Calculated properties

r2SCAN+U+rVV10 predicts that CoKO₂ in I4̄2d, no. 122 has a mass per unit volume of 3.73 g/cm³ and a decomposition energy ΔEd (compound minus competing phases) of 23 meV per atom. Measurements on CoKO2 (tetragonal, P4/nmm) find a density of 3.65 g/cm³ (powder, directly measured, not X-ray density).
r²SCAN gives Be₂Ni₇Ti₃ in R3̄m, no. 166 a magnetic moment per atom of 0.12 μB/atom.
r²SCAN predicts that Nb₃U in Fm3̄m, no. 225 has a maximum local magnetic moment of 1.20 Bohr magnetons, a saturation magnetic polarisation Js of 0.00 T, a magnitude of the spin polarisation of the Fermi-level density of states of 0.0 % and an E(lowest non-FM order) − E(FM) of -35 meV per magnetic atom.
r²SCAN gives AuAgK₂O₄ in Immm, no. 71 a magnetic moment per atom of 0.00 μB/atom.